Computed values

Crystal; Space group; Case; Theory; Result
Zn2LuSrSi2; P-3m1; in the SrLaZn2Si2 lattice; DFT-PBEsol; "DOS near EF (about ±0.2 eV) 0.485 states/eV per atom; orientationally averaged unscreened plasma frequency 3.320 eV; unscreened plasma energy in the basal plane 3.923 eV; intraband plasma frequency ωp (E ∥ c) 1.510 eV; ρ0λ averaged over transport directions 21.41 10⁻¹⁶ Ω m²; ρ0λ within the basal plane 16.06 10⁻¹⁶ Ω m²"
AlHf4PC2; P-6m2; -; r2SCAN+SOC; DOS near EF (about ±0.2 eV) 0.360 states/eV per atom